* wurtzite BiIn(11-20) slab, 7.1 Å film: WC ionization potential 4.4 eV
* rhombohedral Th2S2SeH2 (R-3m), freestanding sheet, 1 layer: optB86b-vdW ionization potential 7.3 eV
* monoclinic SnPbS2(0 1 0) slab (C2/m), 16.4 Å film: TASK (remark: doubtful: the cells may differ in a second way, such as a distortion that only some of them made, so their differences needn't come from the stated change) ionization potential 4.3 eV
* monoclinic VHfO4(0 1 0) slab (P2_1/c), 7.7 Å film: DFT-r2SCAN ionization potential 5.4 eV
* In3Al2N4As (R3m), (11-20) surface, 5.3 Å film: SCAN+rVV10 ionization potential 5.1 eV
* tetragonal SnCdK2S4(0 0 1) slab (I-42m), 6.7 Å film: DFT-PBEsol ionization potential 6.2 eV
* double perovskite YSr2SbO6(0 1 0) slab, 5.9 Å film: HISS+SOC ionization potential 6.4 eV
* ordered In0.5Ga0.5As, slab cut parallel to the (110) plane, about 8 Å thick: DFT (LDA) ionization potential 5.0 eV